Computed values

At the r2SCAN with HSE06 band edges level, a Li atom occupying a Zn lattice site in Al₁₀ZnO₁₆ (R3m) (remark: further charges may be stable) shows a (−/0) charge transition level above the VBM of 1.43 eV and a (−/0) charge transition level below the CBM of 4.98 eV.